Calculated properties

[r²SCAN] amorphous In-Ga oxide (In:Ga = 3:1), O atom (bonded to 4 In; 3.75 Å from the defect) at interstitial H (charge +1; as a hydroxyl; nearest metals In at 2.4 Å, In at 2.6 Å, Ga at 2.8 Å, In at 2.8 Å and In at 3.0 Å) (remark: not checked against measurements; a learned potential made the glass; includes a lasting rearrangement of the glass; without the cell's charged background, about 0.2 eV higher per unit of positive charge; with the core hole its sign may differ): initial-state oxygen 1s core-electron binding energy minus its mean value in the film without defects = 0.10 eV, change in the atom's initial-state O 1s binding energy on introducing the defect = -0.06 eV
[r²SCAN] amorphous Ga-Zn-O with Ga:Zn = 2:1, O atom (bonded to 3 Ga and 1 Zn; 3.18 Å from the defect) at interstitial H (charge -1; as a hydroxyl; nearest metals Ga at 2.4 Å, Ga at 2.5 Å, Ga at 2.6 Å, Ga at 2.8 Å and Zn at 3.0 Å) (remark: not checked against measurements; a learned potential made the glass; metals trap two of the electrons; includes a lasting rearrangement of the glass; without the cell's charged background, about 0.2 eV higher per unit of positive charge; with the core hole its sign may differ): initial-state oxygen 1s core-electron binding energy minus its mean value in the film without defects = 0.74 eV, change in the atom's initial-state O 1s binding energy on introducing the defect = -0.46 eV